Simulation summary

formula & case & functional & remark & mean q$_{Bader}$(Ti) before modification, lifted surface Ti bonded to 3 added I atoms [e] & Bader charge after modification (mean), lifted surface Ti bonded to 3 added I [e] & average length of the intact Ti–Si back bonds before surface modification (lifted surface Ti bonded to 3 added I) [Å] & mean intact Ti–Si back-bond length after modification for a raised surface Ti atom bound to 3 added I [Å] \\
\hline
rearranged form of bare C54-TiSi$_2$(001), after adsorbing 11.5 I per nm² & simulation cell with a 1.57 nm² cross-section parallel to the surface & r2SCAN+rVV10 & a rebuilt layer, which a real surface needn't reach & 1.23 & 1.46 & 2.605 & 2.571 \\